First-principles data

tetragonal HfZr2SnO8 (P-42m) was studied in r²SCAN (remark: doubtful: it includes the strain energy of another functional's geometry), where its excess enthalpy over a mechanical mixture of P-42m HfZr3O8 and P-42m HfSn3O8 equals -16.26 meV per atom.